Computed values

W2Mn3B5 (space group Amm2) | r2SCAN | density: 10.40 g/cm³ | energy above competing phases: 14 meV/atom | states at Fermi level: 0.22 per eV per atom
Cs3FeCl5 (space group P21/m) | r2SCAN+U+rVV10 | largest atomic moment: 3.60 μB | magnetisation: 0.00 T | lead of parallel spins over the best other order: -1 meV per magnetic atom